- AgAlBLiS₄ in I-4: r²SCAN density 3.27 g cm⁻³, signed distance to the hull of all other phases (positive above) 19 meV atom⁻¹, E_coh 4.16 eV per atom
- Fe₂Pd in Fd-3m: r²SCAN density 9.25 g cm⁻³, signed distance to the hull of all other phases (positive above) 73 meV atom⁻¹, E_coh 4.49 eV per atom, electronic density of states at the Fermi level N(EF) 0.48 per eV per atom
- BiTa3Te5 in Cm: r2SCAN+D4 density 9.51 g cm⁻³, signed distance to the hull of all other phases (positive above) 84 meV atom⁻¹, electronic density of states at the Fermi level N(EF) 0.36 per eV per atom
- In2Se3 in I41/amd: r2SCAN+rVV10 density 5.68 g cm⁻³, signed distance to the hull of all other phases (positive above) -24 meV atom⁻¹, E_coh 3.34 eV per atom; vs experimental value: In2Se3 (phase not stated): density 5.67 g/cm³ (300 K), cohesive energy 3.05 eV per atom (heats of formation)